single adatom of Co on Cu(100) with one quarter of its top-layer sites taken by Ni
functional: GGA-PBEsol
remark: the same calculation in r2SCAN+rVV10 missed its lab check on metal adatoms; the added element's arrangement is assumed
ΔE_ads from the free atom (negative = exothermic): -3.998 eV